Calculated properties

- NiGeF6 (space group R-3), at 600 K: r2SCAN+U frequency below which heat is carried in 100 nm grains (50%) 76 cm-1, frequency below which heat is carried in 100 nm grains (90%) 201 cm-1
- hexagonal SrCo6O11 (space group P63/mmc, hexagonal): r2SCAN+U compliances at 0 K (S11 + S12) 2.35 1/TPa, compliances at 0 K (S13) -0.89 1/TPa, compliances at 0 K (S33) 4.26 1/TPa
- half-Heusler ZrNiGe (space group F-43m, cubic), p-type carriers: HSE06+SOC Seebeck coefficient at 900 K (doping 1e+18 per cm³) 43 μV/K, Seebeck coefficient at 900 K (doping 1e+19 per cm³) 479 μV/K, Seebeck coefficient at 900 K (doping 1e+20 per cm³) 334 μV/K, Seebeck coefficient at 900 K (doping 1e+21 per cm³) 152 μV/K
- forsterite (magnesium orthosilicate) (space group Pnma, orthorhombic): r2SCAN vibrational free energy (50 K) 87 meV/atom, vibrational free energy (100 K) 87 meV/atom, vibrational free energy (200 K) 82 meV/atom, vibrational free energy (298 K) 71 meV/atom, vibrational free energy (600 K) 6 meV/atom, vibrational free energy (1000 K) -132 meV/atom
- alpha-lead(II) oxide, at T = 600 K: r2SCAN+rVV10 lattice thermal conductivity (a) 4.6 W/(m K), lattice thermal conductivity (b) 4.6 W/(m K), lattice thermal conductivity (c) 0.95 W/(m K)
- orthorhombic indium(I) iodide (space group Cmcm, orthorhombic): r2SCAN+rVV10 and r2SCAN electron Frohlich coupling 1.42, electron polaron binding 18 meV, electron polaron mass 0.31 m_e, hole Frohlich coupling 1.43, hole polaron binding 19 meV, hole polaron mass 0.30 m_e
- trigonal BaRhAsO6 (space group P312, trigonal), at T = 300 K: r2SCAN cubic forces at classical thermal displacements percent of harmonic 14, four phonon percent of heat carrying phonons scattering 6, tunnelling percent of conductivity 4
- monoclinic ZnBeSe2 (space group Cm, monoclinic), at T = 300 K: r2SCAN frequency below which heat is carried in 100 nm grains (50%) 71 cm-1, frequency below which heat is carried in 100 nm grains (90%) 161 cm-1
- Pb4Zr3TiO12 (space group Cm), electrons: r2SCAN+SOC highest power factor over relaxation time (300 K) 6.7 ×10¹⁰ W/(m K² s), highest power factor over relaxation time (600 K) 16 ×10¹⁰ W/(m K² s), highest power factor over relaxation time (900 K) 20 ×10¹⁰ W/(m K² s)
- hexagonal Zr2N2Se (space group P63/mmc, hexagonal), at T = 300 K: r2SCAN lattice thermal conductivity within one 100 nm grain (a) 14 W/(m K), lattice thermal conductivity within one 100 nm grain (b) 14 W/(m K), lattice thermal conductivity within one 100 nm grain (c) 7.7 W/(m K)
- SrIrF6 (space group R-3): r2SCAN (remark: has imaginary modes) most imaginary phonon frequency -30 cm-1, highest phonon frequency 633 cm-1, highest longitudinal phonon frequency at gamma 633 cm-1
- monoclinic Zn3TeSe2 (space group Cc, monoclinic): r2SCAN+rVV10 nearest neighbours (Zn–Se) 2.44 Å, nearest neighbours (Zn–Te) 2.60 Å